rock-salt CsCl (Fm-3m), (001) surface, 6.9 Å film
functional: PBE+D3(BJ)
ionization potential (IP): 5.62 eV
lab value: CsCl (Pm-3m): ionisation energy 7.71 eV (photoelectric threshold)

AsPS3 (P2_1/c, #14), two-dimensional (2D) nanosheet, 4 monolayers
functional: r2SCAN+D4
ionization potential (IP): 5.85 eV

(010) CaSrH4 surface (Pmc2_1, #26), film thickness 6.9 Å
functional: HSE06+D3(BJ)
ionization potential (IP): 4.65 eV

(100) t-hafnia surface, film thickness 9.0 Å
functional: HSE06@PBE
ionization potential (IP): 6.25 eV

Si2CO2 (I-4m2, #119), two-dimensional (2D) nanosheet, 2 monolayers
functional: DFT-LDA
ionization potential (IP): 7.61 eV

(010) Zn3Hg2CdSe6 surface (Cm, #8), film thickness 19.0 Å
functional: HSE06@PBE
ionization potential (IP): 6.03 eV

(11-20) SrFCl surface (P6_3/mmc, #194), film thickness 8.2 Å
functional: DFT (PBEsol)
ionization potential (IP): 6.77 eV

(001) SnGe2O6 surface (C2/c, #15), film thickness 10.6 Å
functional: DFT (PBEsol)
ionization potential (IP): 7.25 eV

aluminum oxyfluoride (AlOF) (Pmmn, #59), two-dimensional (2D) nanosheet, 2 monolayers
functional: PBE0@PBE
ionization potential (IP): 9.65 eV

(11-20) NbBiLi2O6 surface (R-3, #148), film thickness 5.3 Å
functional: DFT (PBE)
ionization potential (IP): 6.73 eV

(11-20) Al3Sb2As surface (P3m1, #156), film thickness 4.3 Å
functional: DFT (PBE)
ionization potential (IP): 5.29 eV

germanium disulfide (GeS2), two-dimensional (2D) nanosheet
functional: r2SCAN meta-GGA
ionization potential (IP): 5.94 eV

InGaAl2N4 (Cm), (010) surface, 4.9 Å film
functional: DFT (PBE)
ionization potential (IP): 5.28 eV

(0001) α-quartz silica surface, film thickness 16.4 Å
functional: SCAN
ionization potential (IP): 8.71 eV
lab value: SiO2 (amorphous): ionisation energy 9.4 eV

InScYN3, thin (010)-oriented layer, film thickness ~7 Å, plane indexed on the ordered lattice, Bi replacing the outermost Y atoms
functional: vdW-DF-C09
ionization potential (IP): 3.68 eV

(11-20) R8 germanium surface (R-3, #148), d_slab = 7.4 Å, hydrogen termination
functional: DFT (PBE)
ionization potential (IP): 4.55 eV